Computed values

α-cristobalite SiO2(101) with 4.9 Cl per nm², reaction BuSH → SBu* + H* (by S-H scission, opening one of the surface's Si-O bonds; BuSH = butanethiol), 1.63 nm² cell by r2SCAN+rVV10 (remark: this method missed its lab check on barriers; a lower path may exist) -> activation barrier from the adsorbed state 2.06 eV, TS energy relative to separated reactants 1.65 eV
bare W(110), bis(ethylcyclopentadienyl)ruthenium adsorbed on a full inhibitor layer of trimethoxy(propyl)silane (bound by Si(nPr)(OMe)3 → SiC5H13O2* + CH2O* + ½ H2; 2.0 per nm²), 1.48 nm² cell by transition-state theory on optB88-vdW//r2SCAN+rVV10 (remark: not checked against measurements; with estimated vibrations) -> Arrhenius desorption activation energy of the intact molecule at 250 °C 1.18 eV, log10(k_des/s⁻¹) for molecular desorption at 150 °C 4.1, log10(k_des/s⁻¹) for molecular desorption at 250 °C 6.8, log10(k_des/s⁻¹) for molecular desorption at 350 °C 8.7
o-ZrO2 (Pca2₁, polar) with 1.56% of O sites vacant and uncompensated, stress-free, Zr32O63 cell by HSE06 on r2SCAN+rVV10 geometries (remark: not checked against measurements) -> calculated energy gap (counting any defect levels) 2.32 eV
the reaction C2H5* → C2H4* + H* on Ni(111) by harmonic transition-state theory on rev-vdW-DF2 (remark: this method missed its lab check on barriers) -> 200 °C forward rate constant, log10(k/s⁻¹) 11.4, 300 °C forward rate constant, log10(k/s⁻¹) 11.6, 400 °C forward rate constant, log10(k/s⁻¹) 11.8, log10 of the reverse rate coefficient in s⁻¹ per surface site at 300 °C, for unit coverages of the reacting species 8.0